When RbTlCdBr6 (No. 149) is calculated with r2SCAN+rVV10 shifted to the HSE06 gap, the static index of refraction (electronic only) is 1.91, the electronic contribution to the dielectric constant is 3.65, the real part of the complex refractive index at 589 nm is 2.01, the long-wavelength Δn is 0.029, the birefringence at a wavelength of 589 nm is 0.049 and the absorption threshold for vertical transitions at α = 1 μm⁻¹ is 2.82 eV.

In experiments on FePO4·2H2O (P21/c), the refractive index is 1.725 (phosphosiderite, at 589 nm, single listed value) and the size of the birefringence is 0.046 (phosphosiderite, at 589 nm). We ran r2SCAN+U shifted to the HSE06 gap on phosphosiderite (FePO4·2H2O) and found that its static index of refraction (electronic only) is 1.68, its electronic contribution to the dielectric constant is 2.82, its real part of the complex refractive index at 589 nm is 1.72, its long-wavelength Δn is 0.036, its birefringence at a wavelength of 589 nm is 0.040 and its Abbe number Vd is 24.

We ran r2SCAN on CaAgIrF6 (No. 163) and found that its C11 is 88.0 GPa, its C12 is 61.5 GPa, its C13 is 43.1 GPa, its C33 is 32.5 GPa, its C44 is 14.2 GPa and its C15 is 1.6 GPa.

When NiPtCu3 (No. 62) is calculated with r2SCAN, the atomic volume is 12.1 Å³/atom.

When La3Ni2B2N3 (No. 139) is calculated with r2SCAN, the La 5d orbital occupancy per atom is 1.6, the centre of gravity of the occupied La 5d states with respect to the Fermi energy is -3.01 eV, the La 4f orbital occupancy per atom is 0.2, the centre of gravity of the occupied La 4f states with respect to the Fermi energy is -2.54 eV, the Ni 3d orbital occupancy per atom is 8.8 and the centre of gravity of the occupied Ni 3d states with respect to the Fermi energy is -2.50 eV.

We ran r2SCAN+rVV10 on Cs2CaCuBr5 (No. 36) and found that its effective mass of holes in the a direction is 1.5 m_0 and its hole eff. mass (c direction) is 4.5 m_0.

We ran r2SCAN on La2PdAu2 (No. 12) and found that its calculated band gap is 0.00 eV.

We ran r2SCAN+rVV10 on UBr3Cl (C2/m) and found that its average Bader charge of U is 2.26 e, its average Bader charge of Br is -0.54 e and its average Bader charge of Cl is -0.63 e.

We ran r2SCAN+rVV10 on NaMg4Bi3 (No. 166) and found that its Bi 6s orbital occupancy per atom is 1.8, its bismuth 6s band centre (filled states only, valence band top at zero) is -10.60 eV, its Bi 6p orbital occupancy per atom is 4.8 and its bismuth 6p band centre (filled states only, valence band top at zero) is -2.05 eV.

When the 99Ru Mössbauer spectrum of BaRuAsF (No. 129) is calculated with r2SCAN, the isomer shift (IS) at the Ru site relative to Ru metal is -0.51 mm/s, the ruthenium nuclear quadrupole coupling e²Qq is 0.25 mm/s, the zz component of the Ru electric-field-gradient tensor in its principal axis system is 3.18 ×10²¹ V/m² and the electric field gradient asymmetry η at the ruthenium nucleus is 0.00.

When Ta2CrB2 (No. 127) is calculated with r2SCAN, the C11 is 580 GPa, the C12 is 138 GPa, the C13 is 168 GPa, the C33 is 552 GPa, the C44 is 254 GPa and the C66 is 203 GPa.

We ran r2SCAN on Sr2CaMg6 (P6/mmm) and found that its (ρλ)_max (worst transport axis) is 21.1 ×10⁻¹⁶ Ω m².

When Th2Ta6O19 (No. 193) is calculated with r2SCAN, the magnitude of e²qQ/h at the Ta site is 2386 MHz and the highest nuclear quadrupole resonance frequency of tantalum is 500 MHz.

When Am2ON (No. 166) is calculated with r2SCAN, the mean Bader atomic volume of americium is 18.9 Å^3, the mean Bader atomic volume of oxygen is 12.4 Å^3 and the mean Bader atomic volume of nitrogen is 13.6 Å^3.

We ran r2SCAN on ScTiSnC (No. 186) and found that its Fermi-level DOS projected onto Sc 3d orbitals (per eV per Sc atom) is 0.37, its Fermi-level DOS projected onto Ti 3d orbitals (per eV per Ti atom) is 0.56, its Fermi-level DOS projected onto Sn 5s orbitals (per eV per Sn atom) is 0.018, its Fermi-level DOS projected onto Sn 5p orbitals (per eV per Sn atom) is 0.12 and its Fermi-level DOS projected onto C 2p orbitals (per eV per C atom) is 0.032.

When Ca2NpMoO6 (No. 14) is calculated with r2SCAN+U, the average Bader charge of Ca is 1.60 e, the average Bader charge of Np is 2.61 e, the average Bader charge of Mo is 2.01 e and the average Bader charge of O is -1.30 e.